Calculated properties

Q: What does r²SCAN give for AgBi2FeS5 (P2/m)?
A: The largest atomic moment is 3.38 μB, the magnetisation is 0.00 T and the lead of parallel spins over the best other order is -428.4 meV per magnetic atom.